Calculated properties

Q: What does r²SCAN give for a Zn atom (bonded to 4 O; 3.90 Å from the defect) at interstitial H (charge -1; as a hydroxyl; nearest metals Zn at 2.3 Å, Zn at 2.3 Å, Zn at 2.5 Å, Zn at 2.6 Å and Zn at 2.8 Å) in amorphous In-Ga-Zn-O (In:Ga:Zn = 2:1:3) (remark: not checked against measurements; a learned potential made the glass; metals trap two of the electrons, and in HSE06 such forms are almost never as stable as charge +1; includes a lasting rearrangement of the glass; without the cell's charged background, about 0.2 eV higher per unit of positive charge; with the core hole its sign may differ)?
A: The initial-state Zn 1s binding-energy shift (relative to its element's mean in the defect-free film) is 0.51 eV and the initial-state Zn 1s binding-energy shift (relative to the same atom without the defect) is -0.03 eV.

Q: What does r²SCAN give for a Zn atom (bonded to 4 O; 3.37 Å from the defect) at an O vacancy holding one H (charge -1; as H on metal; the missing O was bonded to 3 In and 1 Zn; nearest metals In at 2.2 Å, In at 2.2 Å, Zn at 2.3 Å, In at 2.3 Å and In at 3.1 Å) in amorphous ternary oxide containing indium and zinc in a mole ratio of 1 to 2 (remark: not checked against measurements; a learned potential made the glass; it may ionize in a larger cell; metals trap two of the electrons, and in HSE06 such forms are almost never as stable as charge +1; without the cell's charged background, about 0.2 eV higher per unit of positive charge; with the core hole its sign may differ)?
A: The initial-state Zn 1s binding-energy shift (relative to its element's mean in the defect-free film) is 0.02 eV and the initial-state Zn 1s binding-energy shift (relative to the same atom without the defect) is 0.05 eV.

Task: estimate the r²SCAN result for a Zn atom (bonded to 4 O; 2.98 Å from the defect) at interstitial H (charge -1; as H on metal; nearest metals Zn at 1.7 Å, Ga at 1.8 Å, Ga at 2.7 Å, Zn at 2.8 Å and Zn at 3.0 Å) in amorphous ternary oxide containing gallium and zinc in a mole ratio of 1 to 2 (remark: not checked against measurements; a learned potential made the glass; usually not the lowest form at this charge; includes a lasting rearrangement of the glass; without the cell's charged background, about 0.2 eV higher per unit of positive charge; with the core hole its sign may differ).
Answer: initial-state Zn 1s binding-energy shift (relative to its element's mean in the defect-free film) 0.01 eV and initial-state Zn 1s binding-energy shift (relative to the same atom without the defect) 0.12 eV